Computed values

Within PET-MAD-S 1.6 (machine-learned potential), the (010) face of orthorhombic HgCd4S4Se (Imm2, no. 44) (4.2 Å slab) is found to have a surface energy of 0.3 J/m².
Within r2SCAN, the (11-20) surface of CoAs2O6 (P-31m) (4.8 Å film) (remark: not the ground state) is found to have a surface energy of 1.2 J/m².
The (100) surface of In4GaP2As3 (C2) (18.7 Å film) was studied in HISS (remark: doubtful: it includes the strain energy of another functional's geometry), where its surface energy equals 1.1 J/m².
Within r²SCAN+D3(BJ)-ATM, the (110) face of cubic IrScLiSb (F-43m, no. 216) (4.5 Å slab) is found to have a surface energy of 1.4 J/m².